First-principles data

DFT (r2SCAN) predicts that a tetragonal Ba15Cu32SnO32(103) slab (I-4m2) has a surface energy of 0.7 J/m².
DFT (r2SCAN) gives a tetragonal Mn2Fe5Al(111) slab (P4/mmm) a surface energy of 2.3 J/m².
DFT (r2SCAN) gives a β-NaFeO2-type lithium thiogallate(010) slab (a different cut) a surface energy of 0.5 J/m².
DFT (r2SCAN) predicts that a monoclinic magnesium metaborate(010) slab (P21/c) has a surface energy of 1.2 J/m².